First-principles data

Q: What does transition-state theory on RPBE//r2SCAN+rVV10 give for the reaction O-Hf(C5H5)(NMe2)2* + H2 → O-HfH(C5H5)(NMe2)* + HNMe2 (co-reactant's ligand exchange; following O-H* + HfCp(NMe2)3 → O-Hf(C5H5)(NMe2)2* + HNMe2; the grafted Hf is bonded to one O of the surface) on SiO$_2$(101) surface (α-cristobalite) bearing 4.9 OH/nm² as single silanols (slab model with a 1.63 nm² lateral cell) (remark: r2SCAN+rVV10 missed its lab check on barriers; a lower path may exist)?
A: The lg(r/s⁻¹) per free surface site, gas → TS, 1 Torr, 100 °C is -16.0, the lg(r/s⁻¹) per free surface site, gas → TS, 1 Torr, 200 °C is -11.8, the lg(r/s⁻¹) per free surface site, gas → TS, 1 Torr, 300 °C is -9.0 and the lg(r/s⁻¹) per free surface site, gas → TS, 1 Torr, 400 °C is -7.1.

Q: What does transition-state theory on HSE06-D3(BJ)//r2SCAN+rVV10 with a CCSD(T) cluster correction give for the etch step (*Ge)2SiF2 + HF(g) → (*Ge)SiF3 + *GeH (HF breaking the Si-Ge back bond; once the site has reacted with 1 F2) on Si$_{0.5}$Ge$_{0.5}$(100) 2×1 with a single F bonded to each dimer atom (initial bond lengths at one Si site: Si–F 1.58 and 1.59 Å, Si–Ge 2.37 and 2.37 Å, cell area 1.22 nm²) (remark: r2SCAN+rVV10 missed its lab check on barriers; one random arrangement of the alloy)?
A: The log10 of the pseudo-first-order rate constant in s⁻¹ per free site, from the gas at 1 Torr and 25 °C is -18.2, the log10 of the pseudo-first-order rate constant in s⁻¹ per free site, from the gas at 1 Torr and 250 °C is -9.4, the log10 of the pseudo-first-order rate constant in s⁻¹ per free site, from the gas at 1 Torr and 600 °C is -4.6, the log10 of the rate constant (s⁻¹) from the adsorbed state at 25 °C is -14.4, the log10 of the rate constant (s⁻¹) from the adsorbed state at 250 °C is -3.1 and the log10 of the rate constant (s⁻¹) from the adsorbed state at 600 °C is 3.0.

Q: What does transition-state theory on rev-vdW-DF2//r2SCAN+rVV10 give for the reaction SiH4(g) → SiH3* + H* (dissociative adsorption; SiH3 goes to the Al atom and H to the N atom) at two top atoms that surface each other across a trough (bare Al and bare N) on clean AlN(10-10) (1.23 nm² cell) (remark: r2SCAN+rVV10 missed its lab check on barriers)?
A: The lg(r/s⁻¹) per free surface site, gas → TS, 1 Torr, 1100 °C is 3.3, the lg(r/s⁻¹) per free surface site, gas → TS, 1 Torr, 1350 °C is 3.4, the lg(r/s⁻¹) per free surface site, gas → TS, 1 Torr, 1600 °C is 3.5, the log10 of the rate constant in s⁻¹ from the adsorbed state at 1100 °C is 10.8 and the log10 of the rate constant in s⁻¹ from the adsorbed state at 1350 °C is 11.1.

Q: What does transition-state theory on HSE06-D3(BJ)//r2SCAN+rVV10 with a CCSD(T) cluster correction give for the etch step (*Si)3Si• + HCl(g) → (*Si)3SiCl + H(g) (the dangling bond taking Cl from HCl) on Si(111), with one F on each top Si atom (1.15 nm² cell) (remark: this method missed its lab check on barriers; semilocal DFT tends to lower or remove radicals' barriers)?
A: The log10 of the pseudo-first-order rate constant in s⁻¹ per free site, from the gas at 1 Torr and 25 °C is -9.3, the log10 of the pseudo-first-order rate constant in s⁻¹ per free site, from the gas at 1 Torr and 250 °C is -3.6, the log10 of the pseudo-first-order rate constant in s⁻¹ per free site, from the gas at 1 Torr and 600 °C is -0.3, the log10 of the rate constant (s⁻¹) from the adsorbed state at 25 °C is -3.5 and the log10 of the rate constant (s⁻¹) from the adsorbed state at 250 °C is 3.4.

Q: What does transition-state theory on rev-vdW-DF2//r2SCAN+rVV10 give for the reaction SiH4(g) + H* → SiH3* + H2(g) (exchange with a surface group; the molecule's Si atom gives one of its own H atoms to the leaving group, and takes the surface's) at a surface Ge atom on Ge(111) surface with H termination (slab model with a 1.25 nm² lateral cell) (remark: not checked against measurements)?
A: The lg(r/s⁻¹) per free surface site, gas → TS, 1 Torr, 300 °C is -12.9, the lg(r/s⁻¹) per free surface site, gas → TS, 1 Torr, 400 °C is -10.1 and the lg(r/s⁻¹) per free surface site, gas → TS, 1 Torr, 500 °C is -8.0.

Task: estimate the transition-state theory on ωB97M-V//r2SCAN+rVV10 result for the reaction NH3(g) + H* → NH2* + H2(g) (exchange with a surface group; the two bonds swap partners) at a surface Si atom at a step's edge on 4H-SiC(000$\bar{1}$) with bilayer steps and an adsorbed H layer (slab model with a 2.62 nm² lateral cell) (remark: not checked against measurements).
Answer: lg(r/s⁻¹) per free surface site, gas → TS, 1 Torr, 1100 °C -5.3, lg(r/s⁻¹) per free surface site, gas → TS, 1 Torr, 1350 °C -3.7 and lg(r/s⁻¹) per free surface site, gas → TS, 1 Torr, 1600 °C -2.6

Q: What does transition-state theory on HSE06-D3(BJ)//r2SCAN+rVV10 give for the reaction N-H* + Si(nPr)Cl3 → N-Si(nPr)Cl2* + HCl (first ligand exchange) on β-Si$_3$N$_4$(0001) substrate with reactive-site densities of 6.0 NH$_2$/nm² and 6.0 NH/nm² (slab model with a 1.50 nm² lateral cell) (remark: r2SCAN+rVV10 missed its lab check on barriers)?
A: The lg(r/s⁻¹) per free surface site, gas → TS, 1 Torr, 100 °C is -0.6, the lg(r/s⁻¹) per free surface site, gas → TS, 1 Torr, 200 °C is -0.7, the lg(r/s⁻¹) per free surface site, gas → TS, 1 Torr, 300 °C is -0.7, the lg(r/s⁻¹) per free surface site, gas → TS, 1 Torr, 400 °C is -0.7, the log10 of the rate constant in s⁻¹ from the adsorbed state at 100 °C is 4.9 and the log10 of the rate constant in s⁻¹ from the adsorbed state at 200 °C is 6.4.

Q: What does transition-state theory on rev-vdW-DF2//r2SCAN+rVV10 give for the etch step (*NH)2(*O)Si(OH) + HF(g) → (*NH)(*O)SiF(OH) + *NH2 (HF breaking the Si-N back bond) on amorphous Si$_2$N$_2$O with NH$_2$, OH and NH surface densities of 1.7, 3.4 and 3.4 nm⁻², respectively (fourfold-coordinated Si, initially 1.62/1.66 Å from its O neighbors and 1.70/1.73 Å from its N neighbors, 1.73 Å bond dissociates, 1.18 nm² simulation cell) (remark: r2SCAN+rVV10 missed its lab check on barriers; a higher saddle may lie on the way; its edge-sharing tetrahedra may be unusually reactive; one patch of a glass that a learned potential made; one site of one small amorphous model; the surface is metastable, as it has a lower form)?
A: The common logarithm of the rate in s⁻¹ per empty site for crossing the barrier from the gas at 1 Torr and 250 °C is 0.1, the common logarithm of the rate in s⁻¹ per empty site for crossing the barrier from the gas at 1 Torr and 600 °C is 0.9, the log10 of the rate constant in s⁻¹ for reaction from the adsorbed state at 25 °C is -4.6, the log10 of the rate constant in s⁻¹ for reaction from the adsorbed state at 250 °C is 2.6 and the log10 of the rate constant in s⁻¹ for reaction from the adsorbed state at 600 °C is 6.5.